Simulation summary

Q: What does PBEsol on HSE06 geometries give for Ca on Hf's site next to W on Hf's site in monoclinic HfO2 (P21/c) (charge -1, spin 1/2, about C1 symmetry, nucleus: O with 1 W at 1.94 Å and 2 Hf at 2.14 to 2.16 Å, 1.94 Å from the atom with the most spin)?
A: The Fermi contact hyperfine coupling a_iso of ¹⁷O is 3.06 MHz, the ¹⁷O anisotropic hfi parameter (A∥ − a)/2 is -4.81 MHz, the ¹⁷O quadrupolar coupling constant CQ is -2.34 MHz and the spin density integrated over the atom's Voronoi cell is 0.035 electrons.

Q: What does rev-vdW-DF2 give for a 4-atom Mg cluster on monolayer 1T-PtSe2 (lowest form found, unreacted with the surface) (remark: the same calculation in r2SCAN+rVV10 missed its lab check; rests on an intact structure that is metastable against reacting with the surface; the flat form isn't level)?
A: The Eb = [n E_adatom/slab − E_cluster/slab − (n − 1) E_slab]/n is 0.09 eV, the energy required to detach a single atom from the cluster onto the bare surface as an isolated adatom is 0.24 eV, the energy per atom above the bulk-metal reference is 0.47 eV, the energy released per atom on forming the adsorbed cluster from free gas-phase atoms (positive if exothermic) is 0.90 eV and the dissociation energy into adsorbed 2-atom and 2-atom clusters is 0.46 eV.

Task: estimate the r²SCAN+rVV10//rev-vdW-DF2 result for SiHF3 on Rh(100) (remark: the same calculation in rev-vdW-DF2 missed its lab check; some starts fell apart, so it may be short-lived).
Answer: adsorption energy, with more negative values meaning stronger binding -0.34 eV and formation energy E_f with respect to gaseous HF, SiH4 and H2 -4.49 eV

Q: What does harmonic transition-state theory on rev-vdW-DF2 give for the AlCl3 + NiCl2 → AlCl4 + NiCl reaction with all species adsorbed on Al-terminated NiAl(100) (remark: this method missed its lab check on barriers; close to its periodic image, so may depend on the cell's size)?
A: The log10 of the forward rate coefficient in s⁻¹ per surface site at 200 °C, for unit coverages of the reactants is 4.5, the log10 of the forward rate coefficient in s⁻¹ per surface site at 300 °C, for unit coverages of the reactants is 5.9, the log10 of the forward rate coefficient in s⁻¹ per surface site at 400 °C, for unit coverages of the reactants is 6.9 and the log10 kb (s⁻¹ per site, unit coverages) at 300 °C is 8.1.